Computed values

Task: estimate the scalar-relativistic CCSD(T) result for an isolated pair of neutral Fe and W atoms (lowest electronic state found, head-on collision, by centre-of-mass energy) (remark: not checked against measurements).
Answer: r_min(E = 300 eV) 0.840 Å, r_min(E = 1000 eV) 0.637 Å and r_min(E = 3000 eV) 0.4625 Å